DFT results

Compound, Space group, Functional, εs, experiment
La3GaO6, Cmc21, r2SCANh, 16.7, -
CdAl₂O₄ (cadmium aluminate), R3̄, r2SCAN0, 6.2, -
chalcopyrite zinc silicon arsenide, -, r2SCAN, 12.6, -
NaCaP, F4̄3m, r2SCAN0, 8.8, -
MgTa2O6, Pnma, HSE06, 53.9, "MgTa2O6 (P42/mnm): static permittivity = 30.3 (ceramic, at microwave frequencies)"
CuInGeSe4, I-4, r2SCAN+rVV10, 11.1, -
ordered Mg₀.₅Hg₀.₅GeP₂, I4̄, r2SCANh, 12.6, -
ordered Sc₀.₂₅Ga₀.₇₅N, Cm, r2SCAN, 11.0, -
Ba5Nb3O13, P63/m, "r2SCAN, with HSE06's ε∞", 10.1, -
Mg₂GaSbO₆, R3, r2SCAN, 11.4, -
Li4TiO4, Cmcm, HSE06, 7.9, -
SrLaMnNbO₆, Pc, "r2SCAN, with HSE06's ε∞", 32.8, -
CdZn₂S₃, Cc, r2SCANh, 8.6, -
MgAl2O4 spinel, Fd-3m, r2SCAN, 7.9, "static permittivity = 8.4 (spinel, single crystal, 100 Hz to 100 kHz)"
chalcopyrite GaSb₀.₅As₀.₅, -, HSE06+D3, 13.5, -
Sr2RhO3, Immm, PBEsol+U, 18.3, -
YAP (yttrium orthoaluminate), -, r2SCAN, 16.8, static permittivity = 16 (298 K)
Gd₃Y₅O₁₂, P1, "r2SCAN, with HSE06's ε∞", 13.1, -
Zn₃Al₂Te₆, R3, r2SCAN, 9.9, -
fergusonite LuNbO4, C2/c, HSE06, 20.0, "static permittivity = 17.4 (ceramic, microwave frequency (GHz))"
HoTiTaO₆, P2₁/c, r2SCANh, 20.9, "HoTiTaO6 (phase not stated): static permittivity = 23.1 (ceramic, at microwave frequency)"
γ-sodium hexafluorozirconate, -, PBE0, 8.4, -
CsLaO₂, P6₃/mmc, r2SCANh, 19.7, -
MgAl₂SnAs₄, I4̄2m, HSEsol, 10.9, -